Calculated properties

| crystal | space group | case | method | remark | maximum zone-center phonon frequency (no LO-TO splitting) [cm⁻¹] |
|---|---|---|---|---|---|
| BeZnSeTe | P3m1 | +0.75% biaxial strain in the (0001) plane | GGA-PBEsol | without LO-TO splitting | 506 |